First-principles data

- 4H-SiC (space group P63mc), P on Si's site next to interstitial C, 4H polytype, charge +1, spin 1, on the hexagonal site of Si, about Cs symmetry, nucleus: Si with 4 C at 1.82 to 1.90 Å, 2.56 Å from the atom with the most spin: r2SCAN on HSE06 geometries (remark: the isotropic part lacks core polarization) isotropic ²⁹Si hyperfine coupling a -27.4 MHz, axial ²⁹Si hyperfine coupling b (A∥ = a + 2b) -2.59 MHz
- c-silicon, Ni substitutional (NiSi), charge -1, spin 1/2, about Cs symmetry, nucleus: Si with 4 Si at 2.35 to 2.40 Å, 3.64 Å from the atom with the most spin, mean of 4 alike: DD-PBE0 on HSE06 geometries (remark: not the lowest state that a search found; the ground state is unsure; the isotropic part lacks core polarization) isotropic ²⁹Si hyperfine coupling a -18.4 MHz, axial ²⁹Si hyperfine coupling b (A∥ = a + 2b) -2.48 MHz
- beta-Si3N4 (space group P63/m), Cr on Si's site, charge -1, spin 3/2, about Cs symmetry, nucleus: Si with 4 N at 1.68 to 1.75 Å, 3.01 Å from the atom with the most spin: DD-PBE0 on HSE06 geometries (remark: the isotropic part lacks core polarization) isotropic ²⁹Si hyperfine coupling a -5.46 MHz, axial ²⁹Si hyperfine coupling b (A∥ = a + 2b) -0.70 MHz
- α-quartz silica (space group P3221, trigonal), O vacancy defect complexed with substitutional Sn on the Si site (VO–SnSi), charge -1, spin 1/2, about C1 symmetry, nucleus: Si with 3 O at 1.63 to 1.64 Å, 2.7 Å from the atom with the most spin: DD-PBE0 on HSE06 geometries (remark: the isotropic part lacks core polarization) isotropic ²⁹Si hyperfine coupling a -822 MHz, axial ²⁹Si hyperfine coupling b (A∥ = a + 2b) -32.0 MHz
- Si2N2O (space group Cmc21), vacancy of O, charge -1, spin 1/2, about C1 symmetry, nucleus: Si with 1 O at 1.64 Å and 3 N at 1.72 to 1.74 Å, 3.18 Å from the atom with the most spin: PBEsol on HSE06 geometries (remark: the isotropic part lacks core polarization) isotropic ²⁹Si hyperfine coupling a -69.8 MHz, axial ²⁹Si hyperfine coupling b (A∥ = a + 2b) -2.15 MHz